{"compound": "ordered PbZr0.5Ti0.5O3", "space_group": "#25", "method": "r²SCAN+rVV10", "energy of formation [eV per atom]": -2.67}